Calculated properties

1. amorphous InGaZnO4 with 6.9 OH per nm², band of the symmetric Si-Cl stretch of Cl bonded to Si (mixed with the skeletal bend at Si bonded to two Cl, O and Si; the 3rd highest in wavenumber of 3 such; one mode per cell) at the reacting site before the step O-H* + O-Si(SiCl3)Cl2* → (O)2Si(SiCl3)Cl* + HCl (earlier: Si2Cl6 binds at O-H and loses Cl as HCl; SiCl3 = trichlorosilyl), 1.2 nm² cell: DFT (PBEsol) (remark: such values missed their lab check in r2SCAN+rVV10; one small patch, and a learned potential made the glass) ν̃_harm 343 1/cm
2. loss of H⁺ from [Sb(HO2)(OH)5]⁻ to give [Sb(O2)(OH)5]²⁻ in aqueous solution, ligand, in any protonation state: peroxide: PBE0-D3(BJ)/SMD//B3LYP-D4 with no outer waters and a literature proton hydration energy (remark: the same calculation in ωB97M-V/SMD missed its lab check; the method's mean absolute error on like measurements is 4.1 log units) negative base-10 logarithm of the acid dissociation constant at 25 °C 20.1
3. W(110), with half a layer of O in threefold hollows (2×1), Si atom (in SiH3; bonded to 3 H, and to 3 W of the surface) of the adsorbed product of the step SiH3(NiPr2) → SiH3* + NiPr2*, coverage 0.88 per nm²: r²SCAN ΔSCF on r²SCAN+rVV10 geometries (remark: not checked against measurements; the product may have lower forms) ΔBE(Si 2p3/2) vs. Si bonded to 3 H and N in SiH3(NiPr2)(g) (adsorbate-free surface work function added) -1.91 eV, initial-state part of the Si 2p3/2 shift (relative to Si bonded to 3 H and N in gaseous SiH3(NiPr2), after adding the adsorbate-free surface's work function) 1.22 eV, final-state (screening) part of the Si 2p3/2 shift (relative to Si bonded to 3 H and N in gaseous SiH3(NiPr2), after adding the adsorbate-free surface's work function) -3.13 eV
4. dangling bond on an As atom bonded to two Ga and one As, near the interface of Al<sub>2</sub>O<sub>3</sub> deposited on the As-terminated GaAs(001) surface, 1.2 Å into the GaAs from interface 1, the upper As-terminated (001) face of GaAs against Al2O3, total charge 0, reaction: among the atoms of As• + HCl, a step that breaks Cl-H and forms As-H: RPBE + transition-state theory with a kT/h prefactor (remark: one path at one site in one model; a more direct path may be much lower; not checked against measurements) base-10 logarithm of the reverse rate constant (s⁻¹) including zero-point energy at 125 °C -6.5, base-10 logarithm of the reverse rate constant (s⁻¹) including zero-point energy at 400 °C 1.7
5. the reaction Mo(C6H6)* → Mo(cyclo[CCHCHCHCHCH])* + H* on Si-terminated Mo5Si3(110): harmonic transition-state theory on rev-vdW-DF2 (remark: this method missed its lab check on barriers) log₁₀ of the forward rate constant kf (s⁻¹) at 200 °C -3.3, log₁₀ of the forward rate constant kf (s⁻¹) at 300 °C -0.5, log₁₀ of the forward rate constant kf (s⁻¹) at 400 °C 1.4, log10(k_rev/s⁻¹) at 300 °C, per site at unit coverages 4.9
6. reaction Co(Me-amd)2* + H* → Co(Me-amd)* + HMe-amd* on Co/Si-terminated CoSi(100) precovered with 10.2 H per nm², 1.56 nm² cell, HMe-amd: N,N'-dimethylacetamidine, Me-amd: N,N'-dimethylacetamidinate: r²SCAN+rVV10//rev-vdW-DF2 (remark: the same calculation in rev-vdW-DF2 missed its lab check on clean surfaces' barriers; the energy of spin polarization is rev-vdW-DF2's; a lower minimum lies just before the saddle; DFT didn't follow the whole path; the slab's lower magnetic state isn't used) transition-state energy relative to the separately adsorbed reactants 1.35 eV
7. adsorbate-free Ir(111), O atom (in CH2O; bonded to C, and to 2 Ir of the surface) of the adsorbed product of the step OMe* → H2C=O* + H* (earlier: OMe is adsorbed alone), coverage 0.98 per nm²: r²SCAN on r²SCAN+rVV10 geometries (remark: the product may have lower forms) Bader charge on O in the ground state -0.94 e, Bader charge on O in the core-hole state, including the charge of the hole -0.68 e, increase in the adsorbate's Bader electron population with the core hole (an overestimate of the charge transfer) 0.77
8. zinc-blende boron nitride, K at an interstitial site: DD-RSH-CAM closest potassium–boron distance, charge state +1 1.59 angstrom